DFT results

| crystal | case | theory | remark | N↑ − N↓ in the atom's Voronoi cell [electrons] |
|---|---|---|---|---|
| 4H-SiC | N_C-P_C complex, 4H polytype, charge +1, spin 1/2, on the hexagonal site of C and the hexagonal site of C, about C1 symmetry, nucleus: Si with 3 C at 1.87 to 1.89 Å and 1 N at 1.90 Å, 2.74 Å from the atom with the most spin | r2SCAN on HSE06 geometries | sensitive to the k-mesh | 0.088 |